Calculated properties

At the rev-vdW-DF2 level, HBr on aluminum-terminated D0₂₃-structured ZrAl$_{3}$(110) (remark: this method missed its lab check on binding energies) shows a harmonic ΔG$_{ads}$ at 200 °C, 10 Pa of 0.69 eV, a harmonic ΔG$_{ads}$ at 300 °C, 10 Pa of 0.89 eV and a harmonic ΔG$_{ads}$ at 400 °C, 10 Pa of 1.09 eV.
At the binary-encounter-Bethe (BEB) theory on G0W0 levels//ωB97X-D3(BJ) level, gaseous Ge(OH)(dmap) (name: (1-dimethylamino-2-propoxo)(hydroxo)germanium) (remark: this method missed its lab check) shows a σ$_{max}$ (total electron-impact ionization) of 24.2 Å².
At the level of a mean-field microkinetic model on rev-vdW-DF2 (worse than guessing on published processes), thermal ALD of Ir on Ir(100) from Ir(C2H4)2(acac), then O2 (doses: 10 Pa for 2 s then 100 Pa for 10 s, with 5 s purges, acac: acetylacetonate) (remark: this model missed its lab check; the precursor already loosens a ligand as it lands; the model has no sink for the precursor's carbon, so any that stays limits growth; no sign that the precursor is stable; the precursor may go on decomposing, so the real window may end far lower; the film may be impure; near this end, the outcome rests on a by-product's vapour pressure, which is very unsure) shows a maximum ALD window temperature in a 50–400 °C scan of 350 °C.
At the r2SCAN molecular dynamics level, the recoil ejection of H2O from the surface of hydroxylated monoclinic HfO2(-111), with 2.3 terminal OH and 2.3 bridging OH per nm², then modified (added HF: 6.1 per nm²) (kick along the outward normal to the group H2O as a whole, which has no covalent bonds to the surface and whose O is outermost, 1.31 nm² cell at 0 K, one trajectory after a recoil of 0.8847 eV) (remark: may be off, as the trajectory didn't conserve energy well) shows a potential energy gain after 17.8 fs of 0.16 eV, a potential energy gain after 37.3 fs of 0.36 eV, a potential energy gain after 61.3 fs of 0.53 eV and a potential energy gain after 91.3 fs of 0.61 eV.